{"compound": "Pd2NiAu", "space_group": "No. 166", "method": "PBEsol+DMFT", "long-time d-shell moment in the paramagnet (maximum over sites) [μB]": 0.876, "largest instantaneous d-shell moment m_inst [μB]": 1.056}
{"compound": "Hf2NbAl", "space_group": "Cmcm", "method": "r2SCAN", "unit-cell parameter a [Å]": 6.356, "b-axis lattice constant [Å]": 9.934, "c-axis lattice parameter [Å]": 4.889}
{"compound": "KNbO3", "space_group": "Amm2", "system": "neutral O interstitial, 30-atom cell, from the pure elements", "method": "MACE-MPA-0 (machine-learned potential)", "formation energy E_f [eV]": 1.33}
{"compound": "SnPd7Te8", "space_group": "No. 8", "system": "widely separated impurity pair", "method": "rev-vdW-DF2", "remark": "doubtful: it includes the strain energy of another functional's geometry", "binding energy E_b of the defect pair (negative for attraction) [eV]": 0.123}